According to r2SCAN meta-GGA, the Sn-Al pair (Sn_{Hf}–Al_{Hf}) in monoclinic hafnium oxide (P2_1/c) (in the q = -1 charge state) (remark: such values missed their lab check, which had only other elements) has an initial-state ΔBE(Hf 4f) vs. defect-free crystal (single atom at r = 2.8 Å from defect center) of -0.42 eV, an initial-state ΔBE(Hf 4f) vs. defect-free crystal (single atom at r = 3.0 Å from defect center) of -0.24 eV and an initial-state ΔBE(Hf 4f) vs. defect-free crystal (single atom at r = 4.6 Å from defect center) of -0.38 eV.